Calculated properties

r²SCAN run on CdSb₂ in Pna2₁ finished: atomic volume = 36.0 A^3/atom
PET-OMAD-S (machine-learned potential) run on Co3NiSi8 in R-3m, -2% uniaxial strain along [1-100] finished: atomic volume = 12.5 A^3/atom
MACE-MPA-0 (machine-learned potential) run on InGa₂As₃ in Imm2, (010) plane strained biaxially by -0.5% finished: atomic volume = 25.5 A^3/atom
GGA-PBE run on Cd2Zn6SeS5Te2 in Cmm2, +1% biaxial strain in the (001) plane finished: atomic volume = 24.4 A^3/atom